First-principles data

H-terminated Si(110) (one H per top-layer Si atom), reaction Si-H* + BCl3 → Si-Cl* + BHCl2, 10 Pa gas pressure, 1.25 nm² cell by transition-state theory on r²SCAN+rVV10 (remark: this method missed its lab check on sticking probabilities) → common logarithm of the net per-site reaction rate in s⁻¹ at 150 °C, competition from other reactions ignored -9.6, common logarithm of the net per-site reaction rate in s⁻¹ at 250 °C, competition from other reactions ignored -7.7, common logarithm of the net per-site reaction rate in s⁻¹ at 350 °C, competition from other reactions ignored -6.4, common logarithm of the net per-site reaction rate in s⁻¹ at 450 °C, competition from other reactions ignored -5.5
a-HfO2/a-InGa3Zn2O8 interface with a nearby oxygen vacancy, z = 3.0 Å into a-HfO2 (z = 0 at interface 2), bonding neighbors: 3 Hf by hybrid DFT (HSE06) (remark: one site in one model; one charge is only metastable; not converged with the cell's size; a lower structure may be missing; this method missed its lab check) → thermodynamic transition level ε(+2/0) relative to the valence band maximum of amorphous HfO2 3.83 eV, thermodynamic transition level (+2/0), energy below the conduction band minimum of amorphous HfO2 1.72 eV
Ir(111), with a quarter layer of O in fcc hollows (2×2), C atom (in CH3; bonded to 3 H, and to O of the surface) of reacted AlMe2Cl (split into CH3AlCl (on Ir and O) and CH3 (on O)), coverage 0.98 per nm² by r²SCAN ΔSCF on r²SCAN+rVV10 geometries (remark: not checked against measurements; other products may be lower) → C 1s core-level shift (CLS) referenced to C coordinated by 3 H and Al in the free AlMe2Cl molecule, aligned to the vacuum level by adding the adsorbate-free surface's work function 1.24 eV, initial-state part of the C 1s shift (relative to C bonded to 3 H and Al in gaseous AlMe2Cl, after adding the adsorbate-free surface's work function) 3.01 eV, final-state (screening) part of the C 1s shift (relative to C bonded to 3 H and Al in gaseous AlMe2Cl, after adding the adsorbate-free surface's work function) -1.77 eV
bare TiN(100) surface, ordered monolayer of the amine C12H27N (R-NH2 → RNH2*, R = dodecyl) by r²SCAN+rVV10 on rev-vdW-DF2 geometries (remark: not checked against measurements; a small difference, which magnifies errors) → reaction energy per additional molecule as coverage goes from 3.20 to 3.74 nm⁻² (negative if favourable) -1.7 eV, reaction energy per additional molecule as coverage goes from 3.74 to 4.48 nm⁻² (negative if favourable) -1.6 eV
amorphous InGaZnO4 of low density (5.53 g/cm³), O atom (bonded to 2 In and 1 Ga at 1.84 to 2.16 Å), defect-free, quenched sample 4 by LAK on r²SCAN geometries (remark: such values missed their lab check; a learned potential made the glass) → ¹⁷O NMR quadrupolar coupling parameter C_Q 4.20 MHz
the gas-phase reaction Al(acac)(CH3)2 → Al(acac)(CH3) + CH3, acac: acetylacetonate by rev-vdW-DF2//PBE0-D3(BJ) (remark: not checked against measurements) → 298 K enthalpy of reaction 320.6 kJ/mol
Ru (0001), bare, reaction HfCp(NMe2)3 → Hf(C5H5)(NMe2)2* + NMe2* (HfCp(NMe2)3 = (cyclopentadienyl)tris(dimethylamido)hafnium) at a full inhibitor layer of ethanol (bound by EtOH → C2H5O* + ½ H2; 5.7 per nm²), less one molecule per cell,, slab cell with a surface area of 1.57 nm² by optB88-vdW//r²SCAN+rVV10 (remark: not checked against measurements; a product has no bond to the surface, and might desorb; the inhibitors move aside, over an unknown barrier) → ΔE_rxn (separated reactants → adsorbed products) -1.16 eV
amorphous HfO2 with 6.7 OH per nm², reaction [I]* + HfCp(NMe2)3 → NMe2* + [I]Hf(C5H5)(NMe2)2 (HfCp(NMe2)3 = (cyclopentadienyl)tris(dimethylamido)hafnium) at a full inhibitor layer of iodoethane (bound by EtI → C2H5* + I*; 1.7 per nm²), less one molecule per cell,, 1.19 nm² cell, gas at 10 Pa by transition-state theory on HSE06-D3(BJ)//r²SCAN+rVV10 (remark: not checked against measurements; in the adsorbed product the ligand only bridges to the surface; one patch of a glass that a learned potential made; other bonds change too; with estimated vibrations) → common logarithm of the net per-site reaction rate in s⁻¹ at 150 °C, competition from other reactions ignored -10.1, common logarithm of the net per-site reaction rate in s⁻¹ at 250 °C, competition from other reactions ignored -6.5, common logarithm of the net per-site reaction rate in s⁻¹ at 350 °C, competition from other reactions ignored -5.9
amorphous Ga-Zn oxide (Ga:Zn = 5:1), O atom (bonded to 3 Ga; 3.71 Å from the defect) at interstitial H (charge -1; as a hydroxyl; nearest metals Ga at 2.4 Å, Ga at 2.4 Å, Zn at 2.9 Å, Ga at 2.9 Å and Ga at 3.3 Å) by DFT (r2SCAN) (remark: such values missed their lab check; a learned potential made the glass; metals trap two of the electrons, and in HSE06 such forms are almost never as stable as charge +1) → ¹⁷O NMR quadrupolar coupling parameter C_Q 4.76 MHz, electric-field-gradient (EFG) asymmetry η 0.35
interstitial H in amorphous In-Ga-Zn-O with an In:Ga:Zn atomic ratio of 10:1:1, 177-atom supercell, sample 4 by r²SCAN + transition-state theory (remark: a learned potential made the glass; not checked against measurements) → proton/deuteron diffusivity ratio (100 °C) 2.5, proton/deuteron diffusivity ratio (200 °C) 2.0, proton/deuteron diffusivity ratio (300 °C) 1.8, proton/deuteron diffusivity ratio (400 °C) 1.6
gas-phase reaction W(NtBu)2(OtBu)2 → W(NtBu)2(OH)(OtBu) + Me2C=CH2 by transition-state theory on PBE0-D3(BJ)//ωB97M-V (remark: not checked against measurements) → log10 k∞ (s⁻¹) at 200 °C -9.4, log10 k∞ (s⁻¹) at 300 °C -5.3, log10 k∞ (s⁻¹) at 400 °C -2.4
indium(III) phosphide (InP) [F-43m], uniaxial tension along [100] superimposed on a constant hydrostatic pressure of 8 GPa, other stress components relaxed, stress and strain relative to the hydrostatic state by DFT (r2SCAN) → transverse strain along [010] at 1% tensile strain -0.4 %, transverse strain along [010] at 2.5% tensile strain -1.0 %, transverse strain along [010] at 5% tensile strain -2.0 %, transverse strain along [010] at 7.5% tensile strain -2.9 %, transverse strain along [010] at 10% tensile strain -3.7 %, transverse strain along [010] at 12.5% tensile strain -4.5 %
Si3N4 [P63/m], β-Si3N4-type structure, in shear on (0001) along [-12-10], other stresses relaxed by DFT (PBEsol) (remark: not checked against measurements; the crystal gives way abruptly) → critical engineering shear strain at the stress peak 26.7 %
densified vitreous SiO2, reaction Si-O + HF → Si-F + H-O of one molecule with one Si-O bond, one site chosen for a low-lying TS, d(Si–O) = 1.65 Å, ∠Si–O–Si = 123°, 4 O on the attacked Si, 2 Si on the leaving O by r²SCAN+rVV10 (remark: this method missed its lab check on reaction energies; the glass is a bond-switching model) → energy of reaction from the separated gas molecule and glass, negative when energetically favored -1.22 eV
cubic aluminum antimonide, point defect Zn(Al), defect charge of -1 by DFT (PBEsol) → Zn–Sb interatomic distance (4 closest Sb neighbours) 2.62 angstrom, Zn–Sb bond-stretching stiffness for each of the 4 Sb atoms closest to Zn 4.1 eV/Å²
surface reaction SiI2N(C(CH3)(NCH(CH3)2))(CH(CH3)2)(ads) → iPr-amd(ads) + SiI2(ads) on CoSi2(111) with Si termination, iPr-amd: N,N'-diisopropylacetamidinate by rev-vdW-DF2 (remark: not checked against measurements) → reaction energy for separately adsorbed reactants and products -0.17 eV